First-principles data

Calculations on a C atom (bonded to H and 2 C, and to Ru of the surface; one of 4 alike) of intact adsorbed CpH on clean Ru(0001) (coverage 0.99 per nm²) with r2SCAN ΔSCF on r2SCAN+rVV10 geometries (remark: not checked against measurements) yield a core-level C 1s binding-energy shift (relative to C bonded to H and 2 C in gaseous CpH, a mean over 4 such atoms, after adding the adsorbate-free surface's work function) of -1.13 eV, an initial-state part of the C 1s shift (relative to C bonded to H and 2 C in gaseous CpH, a mean over 4 such atoms, after adding the adsorbate-free surface's work function) of 1.86 eV and a final-state (screening) part of the C 1s shift (relative to C bonded to H and 2 C in gaseous CpH, a mean over 4 such atoms, after adding the adsorbate-free surface's work function) of -2.99 eV.
Calculations on a C atom (bonded to 3 H and Pt; one of 3 alike) of intact adsorbed Pt(MeCp)Me3 on clean Co(0001) (coverage 1.19 per nm²) with PBEsol ΔSCF on r2SCAN+rVV10 geometries (remark: not checked against measurements; at best metastable, as a reacted form is lower; the hole is probably overscreened in this small cell; a charge-transfer final state, so the main line may lie higher) yield a C 1s binding energy plus the adsorbate-free surface's work function, minus the 1s binding energy of C bonded to 3 H and Pt in gas-phase Pt(MeCp)Me3 of -0.01 eV.